Calculated properties

mBEEF run on ZrV2B2 (I4/mmm), (100) surface, 5.1 Å film (remark: doubtful: it includes the strain energy of another functional's geometry) finished: surface energy per unit area = 2.97 J m-2